- RuNiBa2Si2 (P-4m2, no. 115): r2SCAN+rVV10 plasma frequency ω_p 2.26 eV, Fermi-surface rms average of v_F 3.36 ×10⁵ m/s, electrical resistivity times electron MFP 33.8 ×10⁻¹⁶ Ω m², smallest intraband plasma frequency 1.29 eV, ω_p,max 2.61 eV, ρ × λ (best axis) 25.9 ×10⁻¹⁶ Ω m²
- NiUSi (Pnma, no. 62): r²SCAN DOS at the Fermi level (SOC included) 0.71 per eV per atom
- AgSeO3 (C2/m, no. 12): r2SCAN+rVV10 shifted to the HSE06 gap refractive index at 589 nm 1.66
- TaInSr2O6 (P21/c, no. 14), Pr_Sr defect, growth conditions giving the lowest defect formation energy: r2SCAN with HSE06 band edges energy of defect formation with the Fermi level at the gap centre -0.45 eV
- Ba3Hf2O7 (I4/mmm), La on Ba's site, site 4e at 0 0 0.19, in the growth that favours it most: r2SCAN with HSE06 band edges (remark: further charges may be stable) E_form at the VBM (q = +1) -3.43 eV
- ordered Mg0.2Zn0.8Se (P3m1, no. 156), electrons in the conduction band: r2SCAN + SOC Seebeck coefficient (1e+18 cm⁻³ doping, 600 K) -332 uV/K, Seebeck coefficient (1e+19 cm⁻³ doping, 600 K) -149 uV/K, Seebeck coefficient (1e+20 cm⁻³ doping, 600 K) -50 uV/K
- film of Zr(0001) on NaCl(001) (rock salt type): r2SCAN+rVV10 equilibrium interfacial distance d_0 3.07 angstrom
- Ni2LaSi (R-3m, no. 166), Va_Si× defect, μ_Si at the Si-rich limit: r²SCAN energy of formation with atoms fixed at their unrelaxed positions 3.72 eV
- Ca2Sb2S5 (P21/c, no. 14), Te_Sb defect, 4e Wyckoff site, (x, y, z) = (0.38, 0.66, 0.95): DD-RSH-CAM (remark: further charges may be stable) (1−/1+) CTL above the VBM 1.48 eV, (1−/1+) CTL below the CBM 0.91 eV, (3−/1−) CTL above the VBM 1.73 eV, (3−/1−) CTL below the CBM 0.66 eV
- C3H4KN7O (P21, no. 4), electrons in the conduction band: HSE06 + SOC (remark: The electrons are so heavy that they may hop rather than move in bands, which the calculation assumes) highest power factor normalised by the relaxation time at room temperature 5.3 ×10¹⁰ W/(m K² s)
- Zr2CrZn (P4/mmm): r2SCAN + SOC Zr orbital moment for magnetization along the c axis -0.016 Bohr magnetons, μ_orb of Zr (spins ∥ a) -0.013 Bohr magnetons
- CuPdCo (P4/nmm, no. 129): r2SCAN + SOC magnetocrystalline anisotropy constant 0.92 MJ/m³, MCA energy 0.22 meV per magnetic atom, anisotropy field 3.5 T, κ (magnetic hardness) 1.63, theoretical limit of the magnetic energy product (BH)_max 86 kJ/m³
- CrCdRb2Cl6 (I4/mmm, no. 139): r2SCAN + SOC μ_orb of Cr (spins ∥ a) -0.010 Bohr magnetons
- TcFr2Br6 (Fm-3m, no. 225): r2SCAN + SOC Tc orbital moment for magnetization along the c axis 0.034 Bohr magnetons, Br orbital moment for magnetization along the c axis 0.003 Bohr magnetons, μ_orb of Tc (spins ∥ a) 0.034 Bohr magnetons, μ_orb of Br (spins ∥ a) 0.003 Bohr magnetons
- In3Pt12Mn (P4/mmm, no. 123): r2SCAN + SOC magnetocrystalline anisotropy constant -0.85 MJ/m³, MCA energy -1.4 meV per magnetic atom
- RuLa2Ca (C2/m, no. 12): r²SCAN DOS at the Fermi level 0.62 per eV per atom, unrenormalized Sommerfeld coefficient γ_0 5.88 mJ/(mol K²)
- MnTa2Se5 (Cmcm): r²SCAN paramagnetic Curie temperature θ_p 275 K
- Fdd2 PtF4(010) on P21/c ZrO2(110): r2SCAN+rVV10 W_sep 1.05 J m⁻², interface dipole barrier 3.74 eV
- MnCaOSe (Cmc21, no. 36): r2SCAN + SOC Mn orbital moment for magnetization along the c axis 0.009 Bohr magnetons, m_orb(Mn) for M ∥ b 0.006 Bohr magnetons
- Au3TiLa2Ge4 (P-4m2, no. 115): r²SCAN magnon stiffness constant D 313 meV Å², exchange constant A 0.67 pJ/m
- Yb3Si5 on diamond(110): r²SCAN interface energy 3.41 J m⁻²
- gadolinium tantalate (I41/a, no. 88): r2SCAN + SOC magnetocrystalline anisotropy constant 0.058 MJ/m³, MCA energy 0.028 meV per magnetic atom
- Al3Fe4Mn (P4/mmm, no. 123): r2SCAN + SOC Mn orbital moment for magnetization along the c axis 0.004 Bohr magnetons, μ_orb of Mn (spins ∥ a) 0.009 Bohr magnetons
- YSeO3F (P21/m, no. 11), O_F defect: HSE06 (0/1+) CTL above the VBM 0.60 eV, donor ionization energy (0/1+) 4.90 eV, acceptor ionization energy (1−/0) 1.67 eV, (1−/0) CTL below the CBM 3.83 eV